First-principles data

Cs₂NbSCl₅ (#107) by r2SCAN+rVV10 => cell volume per atom 29.7 Å³ per atom
LiMoN2 (R3m) by r²SCAN => cell volume per atom 9.6 Å³ per atom
Lu₃NiRh₂ (#123) by r²SCAN => cell volume per atom 18.2 Å³ per atom
KLa₂Te₃ (#164) by r2SCAN+rVV10 => cell volume per atom 36.6 Å³ per atom
SmGaTe₂ (#11) by HSE06+D3 => cell volume per atom 26.0 Å³ per atom
Ta₂CBi (#194) by r²SCAN => cell volume per atom 16.7 Å³ per atom
ZnAl4As4Se (R3m) by r²SCAN => cell volume per atom 22.9 Å³ per atom
Cu₂SiTe₃ (#9) by r2SCANh => cell volume per atom 25.9 Å³ per atom
Mg8Sn8Sb15Se (C2) by HSEsol => cell volume per atom 33.5 Å³ per atom
ZnBeO₂ (#122) by r2SCANh => cell volume per atom 8.9 Å³ per atom
Li₂MgGeO₄ (lithium magnesium germanate) (#7) by r²SCAN => cell volume per atom 10.8 Å³ per atom
SmTiNi (P4/nmm) by r²SCAN => cell volume per atom 19.7 Å³ per atom
Ta₈Sn (#139) by GGA-PBEsol => cell volume per atom 18.1 Å³ per atom
Ga₂Hf₅N₃ (#166) by r²SCAN => cell volume per atom 14.6 Å³ per atom
FeSb₃C₈N₈H₂₀F₂₄ (#1) by HSE06+D3 => cell volume per atom 11.3 Å³ per atom
SbSi₂Te₄ (#12) by r2SCAN+rVV10 => cell volume per atom 28.8 Å³ per atom